a-HfO2 slab with 6.7 surface OH per nm², MoOCl4 adsorbed, 1.19 nm² cell by r²SCAN+rVV10 (remark: includes a rearrangement of the surface; one patch of a glass that a learned potential made) => harmonic ΔS of adsorption at 250 °C and 1 bar -189 J/(mol K)